Within TM, MgCdCu3Si (P63mc, No. 186) (remark: doubtful: it includes the strain energy of another functional's geometry) is found to have an energy of mixing ΔE_mix (reference states: Mg2Cu3Si and Cd2Cu3Si, both in space group P63/mmc) of -11.29 meV/atom.